| Formula | Theory | TS Si···H distance (bond cleavage) [Å] | ν‡ (magnitude of the imaginary frequency, fixed slab) [cm⁻¹] | net Bader charge on the adsorbate in the activated complex [e] | Zero-point vibrational energy correction to the forward reaction barrier [eV] |
|---|---|---|---|---|---|
| the reaction SiH2Br* → SiHBr* + H* on Si-terminated HfSi(210) (axes b < c < a) | rev-vdW-DF2 | 2.01 | 765 | -0.71 | -0.07 |